Calculated properties

4H-carborundum, P replacing C neighboring a C vacancy, energetically preferred configuration in each charge state / r2SCAN (remark: not checked against measurements) / lowest principal value of the elastic dipole tensor for q = +1, E_F = E_VBM (positive = expansive) 5.2 eV / intermediate principal value of the elastic dipole tensor (positive = expansive) for charge state +1, Fermi level at the VBM 5.4 eV / highest principal component of the elastic dipole tensor, P_max (charge state +1, Fermi level at the valence band maximum, positive for expansion of the host) 30.2 eV
diamond cubic elemental silicon (space group Fd-3m, No. 227), S substitutional neighboring F at an interstitial site, energetically preferred configuration in each charge state / HSE06 / lowest principal value of the elastic dipole tensor for q = +1, E_F = E_VBM (positive = expansive) 0.2 eV / intermediate principal value of the elastic dipole tensor (positive = expansive) for charge state +1, Fermi level at the VBM 0.2 eV / highest principal component of the elastic dipole tensor, P_max (charge state +1, Fermi level at the valence band maximum, positive for expansion of the host) 20.3 eV
wurtzite AlN (space group P63mc), B on Al's site next to a vacancy of Al, in its lowest form at each charge / DD-r2SCAN (remark: not checked against measurements) / lowest principal value of the elastic dipole tensor for q = -1, E_F = E_VBM (positive = expansive) -17.3 eV / intermediate principal value of the elastic dipole tensor (positive = expansive) for charge state -1, Fermi level at the VBM -5.3 eV / highest principal component of the elastic dipole tensor, P_max (charge state -1, Fermi level at the valence band maximum, positive for expansion of the host) -0.6 eV
monoclinic hafnium dioxide (space group P21/c, No. 14), Al replacing Hf, energetically preferred configuration in each charge state / HSE06 (remark: not checked against measurements) / lowest principal value of the elastic dipole tensor for q = -1, E_F = E_VBM (positive = expansive) -14.6 eV / intermediate principal value of the elastic dipole tensor (positive = expansive) for charge state -1, Fermi level at the VBM -5.7 eV / highest principal component of the elastic dipole tensor, P_max (charge state -1, Fermi level at the valence band maximum, positive for expansion of the host) -1.3 eV
indium gallium zinc oxide (InGaZnO4) (space group P2/m, No. 10), W replacing In neighboring a Zn vacancy, cation-ordered phase, lowest-total-energy configuration at each defect charge / r2SCAN (remark: not checked against measurements) / lowest principal value of the elastic dipole tensor for q = +1, E_F = E_VBM (positive = expansive) -9.0 eV / intermediate principal value of the elastic dipole tensor (positive = expansive) for charge state +1, Fermi level at the VBM -1.9 eV / highest principal component of the elastic dipole tensor, P_max (charge state +1, Fermi level at the valence band maximum, positive for expansion of the host) -1.0 eV
θ-Al2O3 (space group C2/m), N on O's site next to a vacancy of Al, in its lowest form at each charge / DD-r2SCAN (remark: the supercell may bias an open shell's anisotropy; not checked against measurements) / P_min (q = 0), lowest principal value of the elastic dipole tensor P_ij (P > 0 for expansion) -3.1 eV / second-largest principal component of the elastic dipole tensor for charge state 0 (positive if the defect expands the lattice) -2.7 eV / largest principal value of the elastic dipole tensor in charge state 0 (positive for lattice expansion) 18.9 eV
wurtzite gallium(III) nitride (space group P63mc, No. 186), Ni replacing Ga, energetically preferred configuration in each charge state / DD-r2SCAN (remark: not checked against measurements) / lowest principal value of the elastic dipole tensor for q = -1, E_F = E_VBM (positive = expansive) 0.9 eV / intermediate principal value of the elastic dipole tensor (positive = expansive) for charge state -1, Fermi level at the VBM 2.7 eV / highest principal component of the elastic dipole tensor, P_max (charge state -1, Fermi level at the valence band maximum, positive for expansion of the host) 3.5 eV
beta-Si3N4 (space group P63/m), Ge on Si's site next to interstitial H, in its lowest form at each charge / r2SCAN (remark: not checked against measurements) / lowest principal value of the elastic dipole tensor for q = +1, E_F = E_VBM (positive = expansive) 8.4 eV / intermediate principal value of the elastic dipole tensor (positive = expansive) for charge state +1, Fermi level at the VBM 9.4 eV / highest principal component of the elastic dipole tensor, P_max (charge state +1, Fermi level at the valence band maximum, positive for expansion of the host) 10.9 eV